First-principles data

YCd₂BiO₆ (R3, No. 146), neutral V(Cd) defect (site 1 of 2), calculated in a cell of 40 atoms; DFT (r2SCAN); total spin moment per cell: 2 Bohr magnetons; maximum site-projected spin moment: 0.231 Bohr magnetons
aluminum nitride, Pt(Al) defect, 1 out of 36; DFT (PBEsol); total spin moment per cell: 3 Bohr magnetons; maximum site-projected spin moment: 1.058 Bohr magnetons
K₃WO₃F₃ (R3, No. 146), neutral V(K) defect (site 2 of 3), calculated in a cell of 30 atoms; DFT (PBEsol); total spin moment per cell: 1 Bohr magnetons; maximum site-projected spin moment: 0.131 Bohr magnetons
gamma-tungsten(VI) oxide, Na(W) defect (site 2 of 2), 1 out of 8; DFT-LDA (remark: doubtful: the moment doesn't fit the electron count, so bands are partly filled on this k-mesh); total spin moment per cell: 2.412 Bohr magnetons; maximum site-projected spin moment: 1.159 Bohr magnetons
In₅Ga₃Se₇S (P1, No. 1), Cd(Ga) defect (site 2 of 3), 1 out of 6; HSE06+D3(BJ) (remark: doubtful); total spin moment per cell: 0.500 Bohr magnetons; maximum site-projected spin moment: 0.069 Bohr magnetons
stannite-type Cu₂HgSnTe₄, Co(Sn) defect, 1 out of 4; DFT (PBEsol) (remark: doubtful: the moment doesn't fit the electron count, so bands are partly filled on this k-mesh); total spin moment per cell: 1.754 Bohr magnetons; maximum site-projected spin moment: 1.345 Bohr magnetons
Y₆VO₁₂ (R3̄, No. 148), neutral Liᵢ defect, calculated in a cell of 38 atoms; DFT-LDA (remark: doubtful: a missing or small moment may come from starting with too little spin, or none); total spin moment per cell: 0.000 Bohr magnetons; maximum site-projected spin moment: 0.000 Bohr magnetons
V₄O₃F₅ (Imm2, No. 44), Ti(V) defect (next to 3 F and 3 O), 1 out of 12; DFT (r2SCAN); total spin moment per cell: 26 Bohr magnetons; maximum site-projected spin moment: 2.050 Bohr magnetons
rock salt plutonium monobismuthide, W(Pu) defect, 1 out of 16; hybrid DFT (HSE06) (remark: doubtful); total spin moment per cell: 78.14 Bohr magnetons
In₃Al₂N₃P₂ (Cm, No. 8), neutral V(In) defect (site 3 of 3), calculated in a cell of 30 atoms; mTASK; total spin moment per cell: 1 Bohr magnetons; maximum site-projected spin moment: 0.539 Bohr magnetons
Mg3NiO4 (Cmmm), neutral Ni vacancy, 32-atom cell; DFT (r2SCAN); total spin moment per cell: 4 Bohr magnetons; maximum site-projected spin moment: 1.373 Bohr magnetons
4H-silicon carbide, Ni(Si) defect (site 2 of 2), 1 out of 16; DFT (r2SCAN) (remark: doubtful: the moment doesn't fit the electron count, so bands are partly filled on this k-mesh); total spin moment per cell: 1.624 Bohr magnetons; maximum site-projected spin moment: 0.914 Bohr magnetons
Zn2TiO4 (P4322), Sc substituting for Ti, 1 in 4; DFT (PBEsol) (remark: doubtful); total spin moment per cell: 0.408 Bohr magnetons; maximum site-projected spin moment: 0.034 Bohr magnetons
SnGe₁₄Si (R3m, No. 160), neutral V(Ge) defect (site 4 of 14), calculated in a cell of 48 atoms; DFT (PBEsol) (remark: doubtful: the moment doesn't fit the electron count, so bands are partly filled on this k-mesh); total spin moment per cell: 0.628 Bohr magnetons; maximum site-projected spin moment: 0.056 Bohr magnetons
Ruddlesden-Popper Ba₂ZrO₄, P(O) defect (next to 2 Zr), 1 out of 20; HSEsol; total spin moment per cell: 1 Bohr magnetons; maximum site-projected spin moment: 0.473 Bohr magnetons
KAgSiF₆ (P312, No. 149), neutral Oᵢ defect, calculated in a cell of 27 atoms; DFT (PBEsol); total spin moment per cell: 2 Bohr magnetons; maximum site-projected spin moment: 0.942 Bohr magnetons
NiCu5Al4 (P3m1), Sn substituting for Al (site 1 of 4), 8.33% Sn; hybrid DFT (HSE06) (remark: doubtful); total spin moment per cell: 3.67 Bohr magnetons
wolframite-type scandium niobate (P2/c, No. 13), Li(Sc) defect, 1 out of 8; DFT (PBEsol); total spin moment per cell: 1.999 Bohr magnetons; maximum site-projected spin moment: 0.135 Bohr magnetons
RbK₃Cu₂As₂ (Pm, No. 6), neutral V(As) defect (8-fold site), calculated in a cell of 32 atoms; DFT-LDA (remark: doubtful); total spin moment per cell: 0.001 Bohr magnetons; maximum site-projected spin moment: 0.000 Bohr magnetons
MgAu₂F₈ (C2/m, No. 12), O(F) defect (site 1 of 3), 1 out of 24; r2SCAN+D3(BJ); total spin moment per cell: 1 Bohr magnetons; maximum site-projected spin moment: 0.766 Bohr magnetons
fergusonite lanthanum niobate (C2/c, No. 15), Y(Nb) defect, 1 out of 4; optB86b-vdW; total spin moment per cell: 1.999 Bohr magnetons; maximum site-projected spin moment: 0.443 Bohr magnetons
CsRbAuP (P2₁/m, No. 11), neutral V(Rb) defect, calculated in a cell of 32 atoms; hybrid DFT (HSE06) (remark: doubtful); total spin moment per cell: 1 Bohr magnetons
orthorhombic BeSiN2 (Pna21), Co substituting for Si, 1 in 8; DFT (PBEsol) (remark: doubtful: the cell isn't fully relaxed); total spin moment per cell: 1 Bohr magnetons; maximum site-projected spin moment: 0.649 Bohr magnetons
Fe3Ge (Fm-3m), In substituting for Fe (next to 4 Fe and 4 Ge), 4.17% In; optPBE-vdW (remark: doubtful: the k-mesh, or the interpolation on it, may be too coarse); total spin moment per cell: 40.02 Bohr magnetons
K2PdF6 (P-3m1), Cu substituting for Pd, 1 in 6; r2SCAN+rVV10; total spin moment per cell: 1.058 Bohr magnetons; maximum site-projected spin moment: 0.727 Bohr magnetons
Ca₂AgBiSe₄ (P2/m, No. 10), neutral V(Bi) defect, calculated in a cell of 32 atoms; DFT (PBEsol) (remark: doubtful: the moment doesn't fit the electron count, so bands are partly filled on this k-mesh); total spin moment per cell: 1.167 Bohr magnetons; maximum site-projected spin moment: 0.080 Bohr magnetons
CoGeTe (Pbca, No. 61), neutral V(Ge) defect, calculated in a cell of 24 atoms; r2SCAN+rVV10; total spin moment per cell: 2 Bohr magnetons; maximum site-projected spin moment: 1.071 Bohr magnetons
YNi₁₂ (I4/mmm, No. 139), neutral Oᵢ defect, calculated in a cell of 26 atoms; DFT (r2SCAN) (remark: doubtful); total spin moment per cell: 14.8 Bohr magnetons
zircon gadolinium vanadate, P(O) defect, 1 out of 24; DFT (PBEsol); total spin moment per cell: 43 Bohr magnetons; maximum site-projected spin moment: 6.879 Bohr magnetons
aluminium sulfide (C2/m, No. 12), neutral Al(S) defect (site 3 of 3), calculated in a cell of 60 atoms; DFT (r2SCAN); total spin moment per cell: 1 Bohr magnetons; maximum site-projected spin moment: 0.164 Bohr magnetons
1T-titanium(IV) sulfide, Fe(Ti) defect, 1 out of 9; optB88-vdW (remark: doubtful: the moment doesn't fit the electron count, so bands are partly filled on this k-mesh); total spin moment per cell: 1.803 Bohr magnetons; maximum site-projected spin moment: 1.803 Bohr magnetons
Mg₄Zn₄S₇Se (P3m1, No. 156), Bi(Zn) defect (site 4 of 4), 1 out of 12; DFT (PBEsol); total spin moment per cell: 1 Bohr magnetons; maximum site-projected spin moment: 0.277 Bohr magnetons